Computed values

With PBE+D4, we obtain for Al3As2P (No. 21) a direction-averaged hole mass mh (harmonic mean) of 0.266 m_e. With DFT (PBE), we obtain for InGa2Al2P5 (R3m) a ΔEf of -0.47 eV/atom.